First-principles data

1. Rh6PtCu (C2/m): DFT-r2SCAN volume 14 Å³/atom
2. Cu2MnSnS4 (Aem2): DFT-r2SCAN energy of formation -0.5 eV/atom